Computed values

## Ga₂MgS₄ [#111]
DFT-PBEsol results
G_Hill: 23.07 GPa
VRH Young's modulus: 59.65 GPa
C11: 73.09 GPa
C12: 54.19 GPa
C13: 31.20 GPa